Simulation summary

At the HSE06 hybrid DFT level, Bi3PS3(0 1 0) surface [P21/m] (10.2 Å film) shows a conduction band minimum below the vacuum level of 4.51 eV.

At the HSE06 hybrid DFT level, BrF3K2Pd(0 1 0) surface [Amm2] (9.9 Å film) shows a conduction band minimum below the vacuum level of 3.20 eV.

According to r2SCAN meta-GGA, the (0 0 1) facet of zirconium tantalum oxide (ZrTaO4) [P21/c] (10.5 Å film) has a conduction band minimum below the vacuum level of 3.62 eV.

At the LDA+U level, the (0 0 1) facet of nickel titanium oxide (NiTi2O5) [Cmcm] (14.8 Å film) shows a conduction band minimum below the vacuum level of 3.26 eV.

At the SCAN+rVV10 level, the (100) surface of MgHgTe2 [Pmn21] (4.6 Å film) shows a conduction band minimum below the vacuum level of 3.51 eV.

At the r2SCAN meta-GGA level, a (010) surface slab of strontium zinc oxide (Sr2Zn3O5) (about 8 Å thick (on the ordered crystal's own axes), with Hg for the outermost Zn) shows a conduction band minimum below the vacuum level of 3.62 eV.

According to HISS, scandium(III) selenide(0 1 0) surface [Fddd] (10.7 Å film) has a conduction band minimum below the vacuum level of 4.03 eV.

At the GGA-PBEsol level, the (1 0 0) facet of silver thallium telluride (AgTl3Te2) [P21/c] (9.9 Å film) shows a conduction band minimum below the vacuum level of 3.71 eV.

At the GGA-PBEsol level, O7PV3(11-20) surface [R3m] (12.0 Å film) shows a conduction band minimum below the vacuum level of 4.11 eV.

According to GGA-PBEsol, the (11-20) facet of magnesium gold phosphide (MgAuP) [P3m1] (10.3 Å film) has a conduction band minimum below the vacuum level of 4.63 eV.

At the WC level, the (0 0 1) facet of lithium yttrium sulfide (LiYS2) [I41/amd] (11.0 Å film) shows a conduction band minimum below the vacuum level of 3.13 eV.

According to mTASK, the (10-10) facet of indium aluminum arsenide (In5AlAs6) [P31m] (19.1 Å film) has a conduction band minimum below the vacuum level of 3.47 eV.

According to PBEsol+D3(BJ), the (110) surface of Hg2STe [I-42d] (4.4 Å film) has a conduction band minimum below the vacuum level of 3.79 eV.

At the r2SCAN+D3(BJ) level, monoclinic fergusonite lutetium niobate(1 1 0) surface (14.0 Å film) shows a conduction band minimum below the vacuum level of 1.77 eV.

At the HSEsol+SOC level, a sheet of HBiSe2O6 [Cc] (1 layer) shows a conduction band minimum below the vacuum level of 2.76 eV.

According to HSE06+D3, a 2D sheet of zirconium fluoride [Ccce] (3 layers) has a conduction band minimum below the vacuum level of 3.62 eV.